Calculated properties

[r²SCAN molecular dynamics] pristine platinum (111) surface, one impact of a neutral 6.8 eV Xe atom, impact at 45° to the surface normal on a slab at 0 K, incoming line at perpendicular distances of 1.37 and 0.74 Å from two uppermost Pt atoms, depth positive below the highest host atom and negative above (remark: one trajectory, not a mean): slab kinetic energy at 113.1 fs = 0.49 eV, slab kinetic energy at 136.5 fs = 1.72 eV, slab kinetic energy at 191 fs = 1.12 eV, slab kinetic energy at 243.1 fs = 0.96 eV, slab kinetic energy at 295.3 fs = 1.15 eV, slab kinetic energy at 347.7 fs = 1.31 eV
[r²SCAN molecular dynamics] bare W(100), one impact of a neutral 15 eV He atom, incident along the normal, on a line that passes 0.93 Å from W at the top and 1.44 Å from W 1.5 Å below the top, slab at 0 K, depths below the host's highest atom, negative above it (remark: one trajectory, not a mean): slab kinetic energy at 16.4 fs = 0.36 eV, slab kinetic energy at 19.4 fs = 0.41 eV, slab kinetic energy at 32.8 fs = 0.94 eV, slab kinetic energy at 40.3 fs = 1.23 eV, slab kinetic energy at 49.6 fs = 1.42 eV, slab kinetic energy at 60.2 fs = 1.03 eV